DFT results

the reaction RhCl(PF3)2* + Al* → Rh(PF3)2* + AlCl* on Rh(211) / harmonic transition-state theory on optB88-vdW//rev-vdW-DF2 (remark: the same calculation in rev-vdW-DF2 missed its lab check on barriers; a bond is so stretched that an adsorbate may be little more than its pieces; the barrier may be far too high, as the path may not begin at the reactant's lowest pose; the path may not begin at the reactant's pose; further bonds break past the saddle) / base-10 logarithm of the per-site forward rate constant in s⁻¹ at 200 °C and unit coverages: 5.1 / base-10 logarithm of the per-site forward rate constant in s⁻¹ at 300 °C and unit coverages: 6.3 / base-10 logarithm of the per-site forward rate constant in s⁻¹ at 400 °C and unit coverages: 7.2